{"compound": "C12H24N2S2", "space_group": "P-1, #2", "method": "optB86b-vdW", "remark": "doubtful: it includes the strain energy of another functional's geometry", "formation energy [eV per atom]": -0.1}
{"compound": "ordered Mg0.2Cd0.4Zn0.4O", "space_group": "Cm, #8", "method": "DFT (r2SCAN)", "formation energy [eV per atom]": -1.7}
{"compound": "Co3Ge3PdSi", "space_group": "Cm, #8", "method": "DFT-PBEsol", "formation energy [eV per atom]": -0.3}
{"compound": "Ti6Ga2C", "space_group": "Fm-3m", "method": "RPA@PBEsol", "remark": "doubtful: it includes the strain energy of another functional's geometry", "formation energy [eV per atom]": -0.5}